compound; symmetry; system; measured; theory; remark; result
an extra Be atom in hydrogenated amorphous silicon nitride (SiN:H) with 20% H; -; charge 0, mean over cells' lowest sites; -; DFT (r2SCAN); "the glass is a bond-switching model; the guest binds to a flaw of the glass in some cells"; "Bader charge on the Be atom 1.72 e; net spin moment 0.0 Bohr magnetons"
gaseous Htfac; -; name: trifluoroacetylacetone (enol); -; G0W0@ωB97X-D3(BJ)//ωB97X-D3(BJ); -; "binding energy of the occupied level numbered 13 from the HOMO, degenerate sets counted once 17.4 eV; binding energy of the occupied level numbered 14 from the HOMO, degenerate sets counted once 19.2 eV; binding energy of the occupied level numbered 15 from the HOMO, degenerate sets counted once 19.5 eV"
clean Ge(001)-(2×1); -; "reaction SiH2Cl2(g) → SiHCl2* + H* (dissociative adsorption; SiHCl2 goes to the B atom and H to the Ge atom) at the two atoms of one dimer (bare Ge and bare B), 2.56 nm² supercell"; -; transition-state theory on HSE06-D3(BJ)//r2SCAN+rVV10; "r2SCAN+rVV10 missed its lab check on barriers; a higher saddle may lie on the way; one fragment hasn't reached its own site; the saddle covers only a later part of the step"; "log k (base 10, s⁻¹) relative to the beginning of the reaction pathway, T = 300 °C 10.1; log k (base 10, s⁻¹) relative to the beginning of the reaction pathway, T = 400 °C 10.5; log k (base 10, s⁻¹) relative to the beginning of the reaction pathway, T = 500 °C 10.8"
β-Si3N4; -; magnesium–silicon complex (Mg_{Si}–Si_{N}), N site type: 3 × Si at mean 1.73 Å, spin polarization 1 μB at q = +2 and 0 μB at q = +1, metastable minimum used for q = +2; -; DD-r2SCAN; -; "(1+/2+) level relative to the valence band maximum 2.14 eV; (1+/2+) level's depth below the conduction band minimum 4.81 eV"
gas-phase dissociative ionization e⁻ + LaCl3(py) → LaCl2(py)⁺ (rearranged) + Cl + 2 e⁻; -; py: pyridine; -; r2SCAN-D4//ωB97X-D3(BJ); not checked against measurements; thermochemical threshold Eth(0 K) 10.37 eV
Ni; Fm-3m; (111) face, assuming the surface does not reconstruct; Ni (Fm-3m): mean surface energy = 1.82 J/m²; LDA on rescaled PBEsol geometries; not checked against measurements; specific surface energy 2.50 J m⁻²
amorphous In-Zn-O with In:Zn = 1:2; -; "In atom (with a share of the trapped electrons; neighbours O at 2.11, 2.21 and 2.22 Å; nearest metal Zn at 2.61 Å; 2.76 Å from the defect) at interstitial H (charge -1; as a hydroxyl; nearest metals In at 2.5 Å, In at 2.6 Å, In at 2.8 Å, In at 2.9 Å and In at 3.3 Å)"; -; DFT (r2SCAN); "such values missed their lab check, which had only other elements; a learned potential made the glass; metals trap two of the electrons, and in HSE06 such forms are almost never as stable as charge +1; includes a lasting rearrangement of the glass"; "¹¹⁵In quadrupole coupling C_Q (eQV_zz/h) -426 MHz; electric-field-gradient (EFG) asymmetry η 0.37"
GeSe2 in the amorphous state; -; one Kr atom, transition state with closest guest–host pair Kr···Se at 3.37 Å, in one cell's bottleneck centred 2.32 Å from the nearest atom of the glass without the guest; -; r2SCAN+rVV10; a learned potential made the glass; "Kr Bader charge -0.03 e; maximum displacement d_max of any glass atom 1.48 Å; glass strain energy 0.72 eV"
Ge interstitial in hydrogenated amorphous silicon (a-Si:H, 10 at.% H); -; charge 0 e, most stable site in each amorphous cell, cell-averaged; -; PBEsol on r2SCAN geometries; "not checked against measurements; a learned potential made the glass"; "incorporation energy with respect to bulk Ge -0.36 eV; solution energy referenced to the isolated Ge atom -4.51 eV"
m-HfO2; -; sulfur–tin complex (S_{O}–Sn_{Hf}), charge +4, at a 3-fold site of O, C1 symmetry, local vibrational mode: the highest of 2, mainly a stretch of O-S; -; PBEsol at r2SCAN's lattice; its lab check passed, but had no case like this; harmonic vibrational frequency 957 cm-1
Ta(NMe2)5 adsorbed on bare θ-TaN(0001), ending in Ta; -; coverage 1.12 per nm², reacted: split into TaC8H23N4 (on Ta), C2H6N (on Ta) and H (on Ta), 1 Ta-N and 1 C-H bonds opened; -; vdW-DF2; "the same calculation in r2SCAN+rVV10 missed its lab check; the surface is metastable, as it has a lower form; other products may be lower"; reactive chemisorption energy, gas-phase reference (negative = exothermic) -2.26 eV
amorphous Ga-Zn-O with Ga:Zn = 1:5; -; "O atom (bonded to 1 Ga and 3 Zn; 2.91 Å from the defect) at an O vacancy with one H 2.6 Å away (charge -1; as H on metal; the missing O was bonded to 1 Ga and 2 Zn; the metals nearest to the vacant site are Zn at 1.4 Å, Zn at 1.5 Å, Zn at 1.8 Å, Ga at 2.5 Å and Zn at 2.9 Å)"; -; DFT (r2SCAN); "such values missed their lab check; a learned potential made the glass; it may ionize in a larger cell; metals trap two of the electrons, and in HSE06 such forms are almost never as stable as charge +1"; "C_Q (e²qQ/h) of ¹⁷O 2.14 MHz; electric-field-gradient (EFG) asymmetry η 0.74"
an extra Ga atom in amorphous Y2O3; -; mean over cells' lowest sites; -; DD-PBE0 on r2SCAN geometries; "not checked against measurements; a learned potential made the glass"; (0/1+) level relative to the valence band maximum 4.79 eV
the reaction SiH3N(CH3)2* → N(CH3)2* + SiH3* on Ni/Si-terminated NiSi(111) precovered with 1.3 iPr-amd per nm²; -; 1.54 nm² cell, iPr-amd: N,N'-diisopropylacetamidinate; -; harmonic transition-state theory on r2SCAN+rVV10//rev-vdW-DF2; "the same calculation in rev-vdW-DF2 missed its lab check on clean surfaces' barriers; an adsorbed state may be short-lived; only an estimate, as no saddle converged; may be too fast, as any rise to the separated fragments isn't counted"; "log10(k1/s⁻¹), forward step, T = 200 °C 12.3; log10(k1/s⁻¹), forward step, T = 300 °C 12.4; log10(k1/s⁻¹), forward step, T = 400 °C 12.5"
GeSe in the amorphous state; -; reaction Ge-Ge + H2O → Ge-OH + H-Ge of one molecule with one Ge-Ge bond, minimum over the sampled bonds of this type; -; r2SCAN+rVV10; "barely checked against measurements; a learned potential made the glass; probably about 0.2 eV too low, to judge by coupled cluster on molecules"; energy of the transition state with respect to the separated reactants (free molecule and glass) 0.41 eV
gas-phase abstraction Ru(cymene)(chd) + CH3 → Ru(cyclo[CH2CHCHCHCHCH])(cymene) + CH4; -; chd: 1,3-cyclohexadiene, cymene: p-cymene; -; PW6B95-D3(BJ)//ωB97X-D3(BJ); the same calculation in ωB97M-V missed its lab check on transition metals' reaction enthalpies; molar reaction enthalpy ΔrH at T = 298 K -91.0 kJ mol⁻¹
O vacancy in the near-interface region of SiO2 on polar-face Al0.25Ga0.75N; -; interface 1, a-SiO2 on the metal face of Al0.25Ga0.75N(0001), 4.4 Å into the SiO2, site coordinated by 2 Si; -; hybrid DFT (HSE06); "one site in one model; this method missed its lab check"; isotropic Si-29 hyperfine coupling constant of the atom with the largest spin density, charge state +1 -1207.9 MHz
Ti–O bond cleavage in Ti(OH)3-OTi(OH)3 (a cluster model of TiO2) by HF2⁻ in aqueous solution; -; without additional explicit water molecules, etchant 1 mol L⁻¹, route in which the metal binds the incoming group first; -; ωB97M-V/C-PCM//B3LYP-D4; "this method missed its lab check; the metal has fewer neighbors than in many solids, so may react far more easily than its film; the metal may hold too few waters; with so few waters the barrier may be far off; ωB97M-V's barriers on metals are below measured ones; forms with a further bridge, which can be much lower, were left out"; "maximum Gibbs energy rise from the reactants or any minimum to a later transition state at 25 °C 51.8 kJ mol⁻¹; log10 of the Eyring rate constant per bond (s⁻¹) at 25 °C and 1 M etchant 3.7"
gaseous OsO3; -; name: osmium trioxide; -; G0W0@ωB97X-D3(BJ)//ωB97X-D3(BJ); not checked against measurements; "binding energy of the occupied level numbered 7 from the HOMO, degenerate sets counted once 30.3 eV; binding energy of the occupied level numbered 8 from the HOMO, degenerate sets counted once 31.3 eV"
reaction Ir(cod)(Cp)* → Ir(cyclo[CCHCHCHCH])(cod)* + H* on Ir(111) precovered with 5.6 CO per nm²; -; 1.61 nm² cell, cod: 1,5-cyclooctadiene; -; RPBE//rev-vdW-DF2; "the barrier may be too low, as DFT didn't follow the whole path; the reactant is unbound in this method, so this means little"; activation energy from the adsorbed reactant 0.39 eV
reaction SiH3Cl* → SiH3* + Cl* on Si-terminated CoSi2(111) precovered with 2.7 Me-amd per nm²; -; 1.49 nm² cell, Me-amd: N,N'-dimethylacetamidinate; -; r2SCAN+rVV10//rev-vdW-DF2; "the same calculation in rev-vdW-DF2 missed its lab check on clean surfaces' barriers; the layer has a lower arrangement that the search missed; the saddle is mainly another motion than the bond's breaking"; activation energy from the adsorbed reactant 0.81 eV
MoCl5 adsorbed on bare rutile TiO2(110); -; coverage 0.87 per nm², intact; -; r2SCAN+rVV10; at best metastable, as a reacted form is lower in r2SCAN+rVV10; "adsorbate charge state from Bader charge analysis (net charge, electron gain negative) 0.05 e; adsorption-induced vacuum level shift -0.72 eV; absolute net spin population of the adsorbate from Hirshfeld analysis 0.99 Bohr magnetons"
reactant-side complex of the gas-phase abstraction V(N(CH3)2)4 + CH3 = V(CH3NCH2)(N(CH3)2)3 + CH4; -; total spin 1; -; ωB97X-D3(BJ); -; "relative entropy at 298 K and 1 bar (vs. separated reactants) -95.6 J/(mol K); Hirshfeld group charge Q of the atoms originating from the first reactant 0.01 e; sum of atomic spin populations over the first reactant 1.02"
gallium nitride (GaN); -; phosphorus–vacancy complex (P_{N}–V_{Ga}), M_tot = 0 μ_B at q = -1, M_tot = 1 μ_B at q = -2; -; HISS; "the same atoms are lower as another defect; a lower electronic state was found; such values missed their lab check"; FWHM at 0 K of the luminescence from hole capture by a centre of charge -2 0.31 eV